Computed values

FeB-type TiSi, +3% (100) biaxial strain, out-of-plane dimension fixed by PBE → density of states within about 0.2 eV of the Fermi level 0.327 states/eV per atom
TiTaPtZn [P4mm] by PBEsol → density of states within about 0.2 eV of the Fermi level 0.960 states/eV per atom, mean Fermi velocity 3.536 10⁵ m/s
RhPt2 [#164], ε_biax = +1.5% in the (0001) plane by PBE → density of states within about 0.2 eV of the Fermi level 1.907 states/eV per atom, mean Fermi velocity 3.518 10⁵ m/s, energy relative to the unstrained cell 7.284 meV/atom, mean in-plane stress, positive in tension 5.403 GPa
CuS [P42/mmc] by LDA → density of states within about 0.2 eV of the Fermi level 0.376 states/eV per atom, mean Fermi velocity 6.468 10⁵ m/s, elastic constant C11 129.3 GPa, elastic constant C12 43.66 GPa, elastic constant C13 89.95 GPa, elastic constant C33 229.6 GPa
Fe2Pt3Ni3 [#12], +2% (001) biaxial strain, out-of-plane dimension fixed by PBE → density of states within about 0.2 eV of the Fermi level 1.090 states/eV per atom, spin polarisation near the Fermi level -58.93 %, largest spin moment on one atom 2.864 μB, energy relative to the unstrained cell 14.30 meV/atom, mean in-plane stress, positive in tension 8.421 GPa
B2 MgLa, ε_biax = -3% in the (001) plane by r2SCAN+D3(BJ)-ATM → density of states within about 0.2 eV of the Fermi level 0.981 states/eV per atom, mean Fermi velocity 3.821 10⁵ m/s, energy relative to the unstrained cell 7.766 meV/atom, mean in-plane stress, positive in tension -1.312 GPa
Ba2NbTiO6 [P4/mmm], -1% biaxial strain in the (110) plane by PBEsol → density of states within about 0.2 eV of the Fermi level 0.197 states/eV per atom, energy relative to the unstrained cell 3.129 meV/atom, mean in-plane stress, positive in tension -3.670 GPa
NiAs-type NiTe [#194] by PBE (remark: doubtful) → density of states within about 0.2 eV of the Fermi level 0.575 states/eV per atom
Hf2W3N5 [#166] by RPBE → density of states within about 0.2 eV of the Fermi level 0.490 states/eV per atom
LaAgZn [P-6m2] by r2SCAN → density of states within about 0.2 eV of the Fermi level 0.657 states/eV per atom, mean Fermi velocity 4.487 10⁵ m/s
SiSI2 [#12], uniaxial [010] strain of +3% by optB86b-vdW → density of states within about 0.2 eV of the Fermi level 0.501 states/eV per atom
MoPt2 [#71] by PBEsol → density of states within about 0.2 eV of the Fermi level 0.598 states/eV per atom, mean Fermi velocity 5.390 10⁵ m/s